r2SCAN+rVV10 predicts that a Si atom (bonded to 3 H and Si) of intact adsorbed Si2H6 on bare (-111) surface of monoclinic HfO2 (θ = 0.76 nm⁻²) (remark: at best metastable, as a reacted form is lower) has a shortest bond length Si-H of 1.49 Å, a longest bond length Si-H of 1.52 Å, a bond length Si-Si of 2.40 Å and a height above the adsorbate-free surface's top heavy atom of 2.0 Å.